Q: What does DD-PBE0 on HSE06 geometries give for the vacancy-C pair (V_Si–C_Si) in Si (charge -1, spin 1/2, about Cs symmetry, nucleus: Si with 4 Si at 2.36 Å, 5.91 Å from the atom with the most spin, mean of 2 alike)?
A: The local spin population from Voronoi analysis is 0.016 electrons.